Calculated properties

| Formula | System | Method | Remark | Result |
|---|---|---|---|---|
| *MoO2I2 → *MoO2I + *I on Mo(110) predosed with hydrogen to 10.7 atoms nm⁻² | 1.12 nm² cell | harmonic transition-state theory on r2SCAN+rVV10//rev-vdW-DF2 | the same calculation in rev-vdW-DF2 missed its lab check on clean surfaces' barriers; may be too fast, as any rise to the separated fragments isn't counted | log10 of the reaction probability per collision from the gas (300 °C, if the layer doesn't block it) 0.0 |
| reaction Ni(EtCp)2* → Ni(EtCp)* + (EtCp)* on Ni/Si-terminated NiSi(111) precovered with 3.9 CH3 per nm² | 1.54 nm² cell | harmonic transition-state theory on optB88-vdW//rev-vdW-DF2 | the same calculation in rev-vdW-DF2 missed its lab check on clean surfaces' barriers; a lower path may have been missed; any barrier to entering the layer is left out; DFT didn't follow the whole path; may be too fast, as any rise to the separated fragments isn't counted | log10 of the reaction probability per collision from the gas (300 °C, if the layer doesn't block it) -3.5 |
| SiH2I2* → SiH2I* + I* on Cl-precovered, Si-terminated TaSi2(10-12) (9.2 Cl/nm²) | 1.53 nm² cell | harmonic transition-state theory on optB88-vdW//rev-vdW-DF2 | the same calculation in rev-vdW-DF2 missed its lab check on clean surfaces' barriers; the layer has a lower arrangement that the search missed; the barrier may be too high, as the path starts above the reactants' lowest state; the surface itself rearranges; counts from the reactant's rearranged layer; the top may be too high, as its layer is in a higher form than the reactant's; may include a further rebuilding of the surface; the layer is metastable; DFT didn't follow the whole path | log10 of the reaction probability per collision from the gas (300 °C, if the layer doesn't block it) -23.2 |
| SiH2I2(a) → SiHI2(a) + H(a) on Si-terminated t-WSi2(112) predosed to a coverage of 8.0 Cl atoms/nm² | 1.24 nm² cell | harmonic transition-state theory on r2SCAN+rVV10//rev-vdW-DF2 | the same calculation in rev-vdW-DF2 missed its lab check on clean surfaces' barriers; the layer has a lower arrangement that the search missed; the surface itself rearranges; counts from the reactant's rearranged layer; the top may be too high, as its layer is in a higher form than the reactant's; may include a further rebuilding of the surface; no saddle was found on the path | log10 of the reaction probability per collision from the gas (300 °C, if the layer doesn't block it) -12.7 |
| reaction Ru(acac)2(CO)2* → Ru(acac)(CO)2* + acac* on Ru(0001) precovered with 5.0 O per nm² | 1.59 nm² cell, acac: acetylacetonate | harmonic transition-state theory on rev-vdW-DF2 | this method missed its lab check on clean surfaces' barriers; a lower path may have been missed; any barrier to entering the layer is left out; DFT didn't follow the whole path; may be too fast, as any rise to the separated fragments isn't counted | log10 of the reaction probability per collision from the gas (300 °C, if the layer doesn't block it) 0.0 |
| the reaction SiH3CH3* → SiH2CH3* + H* on Si-terminated CoSi2(111) precovered with 0.7 iPr-dad per nm² | 1.49 nm² cell, iPr-dad: 1,4-diisopropyl-1,4-diazabutadiene | harmonic transition-state theory on optB88-vdW//rev-vdW-DF2 | the same calculation in rev-vdW-DF2 missed its lab check on clean surfaces' barriers; any barrier to entering the layer is left out; DFT didn't follow the whole path; an earlier saddle may be higher | log10 of the reaction probability per collision from the gas (300 °C, if the layer doesn't block it) -1.5 |
| the reaction Ti(N(CH3)2)4* → Ti(N(CH3)2)3* + N(CH3)2* on Si-terminated C54-TiSi2(111) precovered with 7.7 CH3 per nm² | 1.82 nm² cell | harmonic transition-state theory on r2SCAN+rVV10//rev-vdW-DF2 | the same calculation in rev-vdW-DF2 missed its lab check on clean surfaces' barriers; the barrier may be too high, as the path starts above the reactants' lowest state; the surface itself rearranges; the layer rearranges into a higher form than its reference, and a lower one may exist; may be too fast, as any rise to the separated fragments isn't counted | log10 of the reaction probability per collision from the gas (300 °C, if the layer doesn't block it) -24.6 |
| reaction Ru(C6H6)(chd)* → Ru(chd)* + C6H6* on Al-terminated RuAl(100) precovered with 14.9 Al per nm² | 1.61 nm² cell, chd: 1,3-cyclohexadiene | harmonic transition-state theory on RPBE//rev-vdW-DF2 | the barrier may be too high, as the path starts above the reactants' lowest state; the layer is metastable; DFT didn't follow the whole path; may be too fast, as any rise to the separated fragments isn't counted | log10 of the reaction probability per collision from the gas (300 °C) -22.2 |
| the reaction AlH3(N(CH3)3)* → AlH2(N(CH3)3)* + H* on Rh(111) precovered with 1.3 hfac per nm² | 1.57 nm² cell, hfac: hexafluoroacetylacetonate | harmonic transition-state theory on RPBE//rev-vdW-DF2 | may be too fast, as any rise to the separated fragments isn't counted | log10 of the reaction probability per collision from the gas (300 °C, if the layer doesn't block it) 0.0 |
| AlH(CH3)2* dissociation to Al(CH3)2* + H* on the (110) face of Al-terminated Al3Ti carrying 3.6 CH3CH(CH3)O per nm² | 1.4 nm² cell | harmonic transition-state theory on RPBE//rev-vdW-DF2 | the layer rearranges into a higher form than its reference, and a lower one may exist; the barrier may be too low, as DFT didn't follow the whole path | log10 of the reaction probability per collision from the gas (300 °C, if the layer doesn't block it) -18.3 |
| the reaction SiH4* → SiH3* + H* on Si-terminated tetragonal MoSi2(112) precovered with 6.5 I per nm² | 1.24 nm² cell | harmonic transition-state theory on rev-vdW-DF2 | this method missed its lab check on clean surfaces' barriers; the layer has a lower arrangement that the search missed; the surface itself rearranges | log10 of the reaction probability per collision from the gas (300 °C, if the layer doesn't block it) -11.7 |
| *N2H4 → *NH2NH + *H on NH*-precovered Ir(211), 9.1 NH* nm⁻² | 1.09 nm² cell | harmonic transition-state theory on optB88-vdW//rev-vdW-DF2 | the same calculation in rev-vdW-DF2 missed its lab check on clean surfaces' barriers; the layer rearranges into a higher form than its reference, and a lower one may exist; any barrier to entering the layer is left out | log10 of the reaction probability per collision from the gas (300 °C, if the layer doesn't block it) -3.2 |